Formula, System, Theory, Remark, Change in the mean binding-energy difference O 1s less Ga 2p (relative to crystalline β-Ga2O3) [eV], Change in the mean binding-energy difference O 1s less Zn 2p (relative to crystalline ZnO) [eV]
amorphous ternary oxide containing gallium and zinc in a mole ratio of 1 to 2, "non-defective cell, melt-quench realization 3", LAK ΔSCF on r²SCAN geometries, such values missed their lab check; a learned potential made the glass, -0.07, -0.06